According to r2SCAN, NbNiSi (Pnma) has a D(E) averaged from about 0.4 eV below to about 0.4 eV above EF of 0.587 states/eV per atom, a VRH shear modulus G of 105.4 GPa, a polycrystalline Young's modulus (Hill) of 272.8 GPa, a Poisson's ratio νH in the Hill approximation of 0.295, a longitudinal sound velocity vl (polycrystalline) of 6.980 km s⁻¹ and a polycrystalline transverse sound velocity of 3.767 km s⁻¹. At the r2SCAN level, a (100) slab of trirutile nickel(II) antimonate (film thickness 7.0 Å) shows an ionization energy of 7.47 eV. According to HSE06, a neutral interstitial Cu atom (Cuᵢ) in YSO (Cmce) (36 atoms per supercell, pure elements as reference) (remark: doubtful: it includes the strain energy of another functional's geometry) has an energy of formation of 3.43 eV. According to N12, La₃FeGa₃Ge₂ (P6̄2m) (remark: doubtful: it includes the strain energy of another functional's geometry) has an E_f of -0.69 eV per atom. According to r2SCAN, a neutral Ag vacancy (VAg) in BaAgAlH₆ (F4̄3m) (36 atoms per supercell, pure elements as reference) (remark: doubtful: it includes the strain energy of another functional's geometry) has an energy of formation of -0.07 eV. According to r2SCAN+SOC, K₄TlInCl₆ (C2/m) has an atomic volume of 31.7 Å³ per atom. At the CHGNet 0.3.0 (machine-learned potential) level, Hf₂MnRh (Fm3̄m) shows an atomic volume of 16.6 Å³ per atom. At the PBEsol level, a neutral Pd vacancy (site 4 of 5) in CrPd14Ag (P4/mmm) (32-atom cell) shows an average outward displacement of the defect's nearest neighbors of -0.047 angstrom and a maximum atomic displacement in the host lattice of 0.065 angstrom. At the PBEsol+DMFT level, B-site C (CB) in CrB-type manganese monoboride (8.33% C-doped) shows a maximum dynamically screened moment of a d shell in the paramagnetic state of 1.174 Bohr magnetons and a max. d-shell μ_inst of 2.187 Bohr magnetons. At the r2SCAN+D3(BJ) level, the (11-20) surface of CsRbAuCl (R3m) (7.2 Å film) shows a specific surface energy of 0.28 J/m². At the HSE06 level, a neutral Ga vacancy (VGa) (next to 2 P and 2 Sb) in Ga₃Al₄P₃Sb₄ (Cm) (42 atoms per supercell, pure elements as reference) (remark: doubtful: it includes the strain energy of another functional's geometry) shows an energy of formation of 3.19 eV. At the PBEsol level, KFeAgF₆ (C2) shows a VRH shear modulus G of 10.27 GPa, a polycrystalline Young's modulus (Hill) of 27.05 GPa, a maximum site-projected spin moment of 3.511 Bohr magnetons, a Poisson's ratio νH in the Hill approximation of 0.317, a longitudinal sound velocity vl (polycrystalline) of 3.321 km s⁻¹ and a polycrystalline transverse sound velocity of 1.718 km s⁻¹. According to PBEsol, Ga-site Al (AlGa) in Ti₃Ga (Pm3̄n) (substitution level 1/8) has a D(E) averaged from about 0.4 eV below to about 0.4 eV above EF of 1.305 states/eV per atom. According to LDA, VZn3Ga3 (R-3m) has an atomic volume of 14.9 Å³ per atom. According to PBEsol, a (112̄0) slab of MgPb₂Sn₂S₅ (R3m) (film thickness 6.0 Å) has a specific surface energy of 0.53 J/m². At the PBEsol level, titanium monocarbide (P6₃/mmc) shows a D(E) averaged from about 0.4 eV below to about 0.4 eV above EF of 0.254 states/eV per atom.